Calculated properties

PBE gives NbN (P63mc) a DOS near E_F (about ±0.2 eV) of 0.301 states/eV per atom and a mean carrier speed at the Fermi energy of 3.339 10⁵ m/s. GFN1-xTB (tight binding) predicts that GaAl2P3 (P3m1) has a mean atomic volume of 21.8 Å^3/atom. PBE+D3 gives BeCd4Zn3S8 (Pm) (remark: doubtful: it includes the strain energy of another functional's geometry) a formation energy of -0.75 eV/atom. SevenNet-l3i5 (machine-learned potential) predicts that Hf2Ti3O10 (R-3m) has a formation energy of -3.04 eV/atom. PBE gives Cr23B2C4 (Imm2) a formation energy of -0.10 eV/atom. PET-OMat-S (machine-learned potential) gives ordered Ta0.5Nb0.5Ru (P4/mmm) (biaxial ε_∥ = -3.6%, (001) plane) (remark: without LO-TO splitting) a highest optical phonon frequency at Γ of 198 1/cm. PBE gives Cr2CN (R-3m) (spins alternating (0001) planes) a mean atomic volume of 8.8 Å^3/atom. PBEsol predicts that AuCo3In4 (P3m1) has a ρ of 9.869 g/cm³, a mean nearest-neighbour distance of 2.588 Å, an a-axis length of 3.144 Å, a c-axis length of 16.37 Å and an average Co-site bond length (6 nearest neighbors) of 2.530 Å. PBEsol gives Na2ZnSnO4 (P1) (remark: doubtful) a directional harmonic mean hole mass ⟨1/m_h*⟩⁻¹ of 1.775 m₀. mBJ predicts that AgGaS2 (I-42d) (lattice parameters set to AgGaSe2 values) has a theoretical minimum direct energy gap of 1.962 eV. When unstrained AgGaS2 (chalcopyrite, I-42d) is measured, the band gap is 2.76 eV. PBEsol gives ordered Sn0.5Ge0.5O2 (Cmmm) (+3% [001] uniaxial strain, lateral dimensions fixed) a theoretical minimum direct energy gap of 0.532 eV. PET-OMAD-S (machine-learned potential) gives Pb2AlNbO6 (P4/mmm) a mean atomic volume of 12.1 Å^3/atom. PBEsol gives chalcopyrite MgSiP2 a Debye temperature (elastic) of 451.7 K. LDA predicts that LiV2O4 (Fd-3m) has a magnetic moment of 0.27 μB per atom. PBE gives PbSi4C5 (R3m) (+0.5% uniaxial strain along [0001]) a strain energy of 0.372 meV per atom and a stress along the uniaxial loading direction (positive for tension) of 2.076 GPa. HSE06@PBE gives γ-Mg2GeO4 ((110) in-plane biaxial strain of +2%, no out-of-plane cell relaxation) a theoretical minimum direct energy gap of 4.732 eV. When Mg2GeO4 (spinel, Fd-3m) is measured, the optical gap is 5.1 eV (film, spectroscopic ellipsometry). PBEsol predicts that Zn2HfSiO6 (R3) (at 4 GPa) has a mean atomic volume of 9.8 Å^3/atom. PBE+D3(BJ) predicts that WMoS2Se2 (P-6m2) (+0.5% uniaxial strain along [1-100]) has an avg. transverse strain ε_T of -0.085 %. PBEsol gives InBN2 (P3m1) (at p = 4 GPa) (remark: doubtful) a direction-averaged optical dielectric constant of 8.015. r2SCAN predicts that Sr3Ni2MoO9 (P6_3/mmc) has a maximum spin magnetic moment on a single atom of 1.080 μ_B. PBEsol predicts that In3AlP3As (P3m1) (+1.5% uniaxial deformation along [0001]) has a m_e* of 0.06 m₀. PET-MAD-S 1.6 (machine-learned potential) predicts that PdNiGeSi (Pmc2_1) has a mean atomic volume of 14.0 Å^3/atom. LDA gives zinc-blende Si0.5Ge0.5 a theoretical minimum direct energy gap of 1.722 eV. PBEsol predicts that MnFeNi6 (P4/mmm) (biaxial ε_∥ = +1%, (001) plane) has an ε_⊥ (normal to the (001) plane) of -1.114 %. PET-OMat-S (machine-learned potential) predicts that MnFeCo2 (Cmm2) has a Voigt–Reuss–Hill shear modulus of 40.76 GPa and a VRH Young's modulus of 110.7 GPa. GFN1-xTB (tight binding) gives Co3Ni2Si10 (C2/m) (-2% uniaxial deformation along [100]) a strain energy of 2.300 meV per atom and a stress along the uniaxial loading direction (positive for tension) of -2.687 GPa. PBE predicts that WSn3S8 (R-3m) has a DOS near E_F (about ±0.4 eV) of 0.395 states/eV per atom. LDA gives Mo2Re2S5Se3 (Pm) (+1.6% uniaxial strain along [010]) (remark: doubtful) a DOS near E_F (about ±0.4 eV) of 0.456 states/eV per atom. PBE+D3(BJ) predicts that C16 Al2Cu (at p = 9 GPa) has a theoretical bandgap of 0.00 eV. As measured, Al2Cu (Al2Cu type, I4/mcm) at ambient pressure has a band gap of 0 eV (a metal, no gap). PBEsol+D3 gives ordered InSe0.5S0.5 (P6_3mc) a directional harmonic mean hole mass ⟨1/m_h*⟩⁻¹ of 0.171 m₀. SevenNet-0 (machine-learned potential) gives LuKTe2 (I4/mcm) a single-crystal elastic constant C44 of 3.77 GPa, a Poisson's ratio (Voigt–Reuss–Hill average) of 0.310, a v_L (polycrystal) of 2.097 km/s, a polycrystalline transverse sound velocity of 1.101 km/s and a Debye temperature (elastic) of 109.5 K. SevenNet-l3i5 (machine-learned potential) predicts that Cd3HgS3Se (Pm) (remark: without LO-TO splitting) has a highest optical phonon frequency at Γ of 262 1/cm.